DFT results

PBEsol on HSE06 geometries gives vanadium replacing Si adjacent to a Si antisite on the C site in 4H-SiC (4H polytype, charge -1, spin 1, on the quasi-cubic site of C and the quasi-cubic site of Si, about C3v symmetry, nucleus: Si with 3 Si at 2.17 to 2.18 Å and 1 V at 2.28 Å, part of the defect, 2.28 Å from the atom with the most spin) (remark: the isotropic part lacks core polarization) a ²⁹Si Fermi contact term of 29.0 MHz and an axial spin-dipolar term b of the ²⁹Si A-tensor (A∥ = a_iso + 2b) of -0.36 MHz.